Simulation summary

| formula | system | method | remark | result |
|---|---|---|---|---|
| O at an interstitial site in low-density amorphous InGaZnO4, ρ = 5.53 g cm⁻³ | at a site where it rests at charge 0 as a peroxide ion, with O bonded to Zn at 1.89 Å, In at 2.10 Å, and O bonded to Ga at 1.88 Å, Zn at 2.13 Å, Fermi level at the conduction band minimum, against ½O2 | HSE06 | a learned potential made the glass; not checked against measurements, and a related check on crystals missed; one site in one model; includes a lasting rearrangement of the glass | energy of formation for charge state -2 -0.62 eV |
| Mo(CO)3 on O/Mo(110) at an O precoverage of 11.4 atoms/nm² | surface cell area 1.75 nm² | RPBE//rev-vdW-DF2 | the same calculation in rev-vdW-DF2 missed its lab check on clean surfaces; the layer rearranges into a higher form than its reference, and a lower one may exist; the layer has a lower arrangement that the search missed | formation energy relative to Mo(s), CH4(g), H2O(g) and H2(g) 6.64 eV |
| CF3C(O)2CC(CF3)O adsorbed on Rh(211) | - | r2SCAN+rVV10//rev-vdW-DF2 | the same calculation in rev-vdW-DF2 missed its lab check; the slab's lower magnetic state isn't used | formation energy referenced to gas-phase H2O, CH4, HF and H2 9.84 eV |
| Al(CH3)Cp adsorbed on Al/Ir-terminated IrAl(110) | - | rev-vdW-DF2 | this method missed its lab check | formation energy E_f with respect to solid aluminum and gaseous CH4 and H2 3.29 eV |